With HSE06, we obtain for a pair made of a fluorine-on-oxygen substitution and an yttrium-on-hafnium substitution in monoclinic HfO2 (P2_1/c, #14) (charge +1, spin 1/2, on the O site with 3 Hf at a mean 2.08 Å, about C1 symmetry, nucleus: Hf with 7 O at 2.06 to 2.18 Å, 2.13 Å from the atom with the most spin) a net spin on the atom (in its Voronoi cell) of -0.019 electrons, a net s spin on the atom (in its PAW sphere) of -0.001 electrons, a net p spin on the atom (in its PAW sphere) of -0.001 electrons and a net d spin on the atom (in its PAW sphere) of -0.019 electrons.